The band of the symmetric Si-H stretch of SiH2 bonded to Cl and Si (one mode per cell) at the reacting site after the step SiH2Cl2(g) → SiH2Cl* + Cl* (at two bonded surface atoms (bare Si and bare Si)) on (110)-oriented silicon with hydrogen surface termination outside the reaction site (1.3 nm² supercell) was studied in rev-vdW-DF2 (remark: the product may have lower forms), where its average length of the stretching bonds equals 1.492 Å.